Simulation summary

DFT-LDA run on rock-salt cadmium monosulfide (Fm-3m), indium at the cadmium position, sublattice concentration 1/16 finished: calculated HOMO-LUMO gap = 0.000 eV
PET-OMat-S (machine-learned potential) run on La₂TeI₂ (R-3m) (remark: doubtful: it includes the strain energy of another functional's geometry) finished: enthalpy of formation = -1.59 eV atom⁻¹
DFT (PBEsol) run on GaN (gallium mononitride) (Cmc2₁), carbon at the nitrogen position, +1.5% biaxial strain in the (11-20) plane, 1/16 doping (remark: doubtful: it includes the strain energy of another functional's geometry) finished: substitution energy = 3.70 eV
HSE06@PBE run on BN (boron nitride), two-dimensional crystal finished: calculated largest energy gap near the Fermi level = 5.716 eV, calculated HOMO-LUMO gap = 5.716 eV
PBE+D3(BJ) run on InS (indium(II) sulfide) (P6₃/mmc) finished: enthalpy of formation = -0.61 eV atom⁻¹ [expt.: InS (Pnnm): formation enthalpy -0.7157 eV/atom (298.15 K)]
DFT (PBEsol) run on α-elemental tin (remark: doubtful) finished: average DOS within approximately ±0.2 eV of the Fermi level = 0.072 states/eV per atom
HSE06@PBE run on K₂PdCl₄ (potassium chloropalladite) (P4/mmm) finished: calculated HOMO-LUMO gap = 2.986 eV
MACE-MPA-0 (machine-learned potential) run on Zr2TiN3 (Immm) finished: G_VRH = 126.3 GPa, Young's modulus E in the Hill approximation = 323.5 GPa
DFT (PBEsol) run on VTaO4 (I41md) finished: average DOS within approximately ±0.4 eV of the Fermi level = 0.353 states/eV per atom, electron spin polarization in an energy window around EF = 92.46 %, largest single-site spin moment (m_max) = 1.734 Bohr magnetons
DFT (PBEsol) run on MnPdGe(10-10) surface (P-62m), 16.3 Å slab finished: calculated band-gap energy = 0.00 eV
DFT (PBE) run on InAlPAs(11-20) surface (P3m1), 8.2 Å slab finished: EA = 3.82 eV
DFT-LDA run on BaSrF₂Cl₂ (Imma) finished: hole effective mass mh* harmonically averaged over directions = 1.374 m₀, G_VRH = 24.45 GPa, Young's modulus E in the Hill approximation = 64.32 GPa, highest Gamma-point phonon wavenumber of the calculated cell = 323.0 1/cm, SrFCl–BaFCl mixing energy (P4/nmm endmembers as reference) = 13.96 meV/atom, ν_VRH = 0.315
rev-vdW-DF2 run on Hf3Zr2S10 (C2/m), sheet, 1 layer finished: EA = 5.41 eV
rVV10 run on InCr₃O₄Cl₄ (Pmm2), two-dimensional crystal, 1-layer slab finished: cleavage energy Ecl = 0.29 J m-2
DFT (PBE) run on VMn (Pm-3m), (110) surface, 4.0 Å film (remark: doubtful) finished: workfunction = 4.26 eV
DFT (PBE) run on CeAgZnAs₂ (P3m1) finished: largest single-site spin moment (m_max) = 0.895 Bohr magnetons
PBE+D4 run on wurtzite ZnS (P63mc), neutral Zn vacancy, 36-atom cell, Zn-rich (remark: doubtful: it includes the strain energy of another functional's geometry) finished: formation enthalpy = 4.12 eV
DFT (PBEsol) run on GeHfO₄ (P2₁/m) finished: calculated band-gap energy = 3.97 eV
DFT (PBEsol) run on SiGe₅N₈ (Pm) finished: Si₃N₄–Ge₃N₄ mixing energy (P63/m endmembers as reference) = 8.895 meV/atom
DFT (PBE) run on TaTi2C3 (Immm), (010) surface, 8.8 Å film finished: calculated band-gap energy = 0.00 eV
DFT (PBE) run on MoC (molybdenum monocarbide) (F-43m), (110) surface plane, 14.8 Å slab (remark: doubtful: it includes the strain energy of another functional's geometry) finished: surface energy = 1.74 J m-2
r²SCAN+SOC run on ZrWC2 (P-6m2), (11-20) surface, 4.6 Å film finished: workfunction = 3.86 eV
DFT-LDA run on PdNiGe₂(100) surface (Pmn2₁), 7.0 Å slab finished: workfunction = 4.80 eV
DFT (PBE) run on Ir₂PtNiSi₄ (Pm), neutral iridium-on-platinum antisite defect, supercell size: 32 atoms finished: average DOS within approximately ±0.4 eV of the Fermi level = 0.244 states/eV per atom